Calculated properties

PET-OMat-S (machine-learned potential) gives LuPtSn (space group P-62m) a formation energy from the elements of -1.08 eV atom⁻¹.
LDA predicts that InSn (space group P-6m2) (remark: doubtful: it includes the strain energy of another functional's geometry) has a formation energy from the elements of 0.03 eV atom⁻¹.
MACE-MPA-0 (machine-learned potential) predicts that Cr3GaC (space group Cmcm) has a formation energy from the elements of -0.08 eV atom⁻¹.
PET-OMat-S (machine-learned potential) predicts that Ir4Pt4Cu3Ni3 (space group P1) has a formation energy from the elements of 0.02 eV atom⁻¹.
SCAN+rVV10 gives Ca2PtAu (space group P21/m) (remark: doubtful: it includes the strain energy of another functional's geometry) a formation energy from the elements of -1.00 eV atom⁻¹.
HSE06 predicts that RbCdInIBr5 (space group P1) has a formation energy from the elements of -1.20 eV atom⁻¹.
r2SCAN gives a 2D sheet of V2Se3 (space group C2/m) (layer number N = 1) (remark: doubtful: it includes the strain energy of another functional's geometry) a formation energy from the elements of -0.80 eV atom⁻¹.
HSE06 gives Sc3Pd2Al2Ga2 (space group Pm) a formation energy from the elements of -0.91 eV atom⁻¹.
PBEsol gives TaFeRhZn (space group F-43m) a formation energy from the elements of -0.36 eV atom⁻¹.
r2SCAN predicts that Sc2SSe2 (space group Immm) has a formation energy from the elements of -2.03 eV atom⁻¹.
MACE-MPA-0 (machine-learned potential) gives SrGeTeO6 (space group P312) a formation energy from the elements of -1.99 eV atom⁻¹.
r2SCAN gives HgZn3Se4 (space group Pmn21) a formation energy from the elements of -0.69 eV atom⁻¹.
PET-OMat-S (machine-learned potential) predicts that PtPd2Ag6 (space group C2/m) has a formation energy from the elements of -0.04 eV atom⁻¹.
MACE-MPA-0 (machine-learned potential) predicts that CaNiGa2 (space group Cmcm) has a formation energy from the elements of -0.51 eV atom⁻¹.
MACE-MPA-0 (machine-learned potential) predicts that Ta2MnFe7Cd2 (space group Pm) has a formation energy from the elements of 0.01 eV atom⁻¹.
PET-OMat-S (machine-learned potential) gives RuCuAl (space group F-43m) a formation energy from the elements of 0.22 eV atom⁻¹.
r2SCAN predicts that CdHg2Zn2Te5 (space group R3m) has a formation energy from the elements of -0.40 eV atom⁻¹.
PET-MAD-S 1.6 (machine-learned potential) predicts that ScZr8 (space group P6/mmm) has a formation energy from the elements of -0.01 eV atom⁻¹.
LDA gives Ga2AlAsTe2S (space group Cm) (remark: doubtful: it includes the strain energy of another functional's geometry) a formation energy from the elements of -0.44 eV atom⁻¹.
HSE06 gives Cu2ZnSiSe2Te2 (space group C2) a formation energy from the elements of -0.42 eV atom⁻¹.
PBEsol predicts that Ru2GeSn (space group P4/mmm) has a formation energy from the elements of -0.18 eV atom⁻¹.
HSE06 gives FrVTe2 (space group C2/c) a formation energy from the elements of -0.89 eV atom⁻¹.
PET-MAD-S 1.6+D3(BJ) (machine-learned potential) gives CaFAt (space group P4/nmm) a formation energy from the elements of -3.02 eV atom⁻¹.
HSE06 gives HfTaPt2Si2 (space group Pmn21) a formation energy from the elements of -1.05 eV atom⁻¹.